DFT results

monoclinic In2Ag6Au3 (space group C2/m, monoclinic) was studied in PBEsol (remark: without LO-TO splitting), where its top zone-centre optical mode equals 157 cm⁻¹.
Within PET-OMat-S (machine-learned potential), tetragonal AlGa2MgCa (space group I-4m2, tetragonal) (remark: without LO-TO splitting) is found to have a top zone-centre optical mode of 275 cm⁻¹.
tetragonal Bi3InTe4 (space group I4/mmm, tetragonal) was studied in PBEsol (remark: without LO-TO splitting), where its top zone-centre optical mode equals 102 cm⁻¹.
MgIn2Ga2 (space group P4/mbm) was studied in PBEsol (remark: without LO-TO splitting), where its top zone-centre optical mode equals 213 cm⁻¹.
Within PBEsol, rhombohedral CuPt2Co (space group R-3m, rhombohedral) (remark: without LO-TO splitting) is found to have a top zone-centre optical mode of 252 cm⁻¹.
Within SevenNet-l3i5 (machine-learned potential), trigonal Cs3F2Cl (space group P-3m1, trigonal) (remark: without LO-TO splitting) is found to have a top zone-centre optical mode of 176 cm⁻¹.
monoclinic Pd8Fe2Sb (space group C2/m, monoclinic) was studied in PET-OMat-S (machine-learned potential) (remark: without LO-TO splitting), where its top zone-centre optical mode equals 213 cm⁻¹.
Within PBEsol, rhombohedral Pt6Y2P (space group R-3m, rhombohedral) (remark: without LO-TO splitting) is found to have a top zone-centre optical mode of 420 cm⁻¹.
Within PBEsol, Cs2HgSnTe4 (space group I-42m) (remark: without LO-TO splitting) is found to have a top zone-centre optical mode of 184 cm⁻¹.
Mg4RhNi (space group I422) was studied in PBEsol (remark: without LO-TO splitting), where its top zone-centre optical mode equals 311 cm⁻¹.
ZrMoO4 (space group Cmmm) was studied in MACE-MPA-0 (machine-learned potential) (remark: without LO-TO splitting), where its top zone-centre optical mode equals 706 cm⁻¹.
Within rVV10, Hf2S3Se (space group P21/m) (remark: without LO-TO splitting) is found to have a top zone-centre optical mode of 312 cm⁻¹.
Within PET-MAD-S 1.6 (machine-learned potential), Y5PdAl4 (space group P4/mmm) (remark: without LO-TO splitting) is found to have a top zone-centre optical mode of 242 cm⁻¹.
tetragonal Pd2Ti3Hf (space group P4mm, tetragonal) was studied in SevenNet-l3i5 (machine-learned potential) (remark: without LO-TO splitting), where its top zone-centre optical mode equals 245 cm⁻¹.
Within PET-MAD-S 1.6 (machine-learned potential), NbIrB3 (space group Cmcm) (remark: without LO-TO splitting) is found to have a top zone-centre optical mode of 796 cm⁻¹.
Within PET-OMat-S (machine-learned potential), monoclinic Sn3AgNi3 (space group Cm, monoclinic) (remark: without LO-TO splitting) is found to have a top zone-centre optical mode of 237 cm⁻¹.